{"formula": "Hf3RhPd2Al3", "sg": "P-62m", "xc": "r²SCAN", "B_0 [GPa]": 157}
{"formula": "Cd2Ge3O8", "sg": "C2/m", "xc": "r²SCAN", "B_0 [GPa]": 165}
{"formula": "lanthanum gadolinium oxide", "sg": "Pnma", "xc": "r²SCAN", "B_0 [GPa]": 138}
{"formula": "BaMg6Ga4", "sg": "P-6m2", "xc": "r²SCAN", "B_0 [GPa]": 46}